First-principles data

Task: estimate the DFT (PBE) result for HfZr3O8 (I-42m).
Answer: average volume per atom 11.5 Å³ per atom

Q: What does PET-MAD-S 1.6+D3(BJ) (machine-learned potential) give for SnZrS₄ (#10)?
A: The average volume per atom is 23.0 Å³ per atom.